r2SCAN on HSE06 geometries predicts that Mg on Hf's site next to Sc on Hf's site in monoclinic HfO2 (P21/c) (charge 0, spin 1/2, about C1 symmetry, nucleus: O with 1 O at 1.33 Å, 1 Mg at 2.28 Å and 1 Hf at 2.31 Å, 1.33 Å from the atom with the most spin) has a Voronoi atomic spin population ρ of 0.393 electrons. r2SCAN on HSE06 geometries gives a beryllium–gallium defect pair (Be_{Si}–Ga_{Si}) in 4H-SiC (No. 186) (4H polytype, charge 0, spin 1/2, on the hexagonal site of Si and the hexagonal site of Si, about C1 symmetry, nucleus: Si with 4 C at 1.85 to 1.91 Å, 1.87 Å from the atom with the most spin) (remark: not fully relaxed; probably depends on the cell's size) a Voronoi atomic spin population ρ of 0.002 electrons.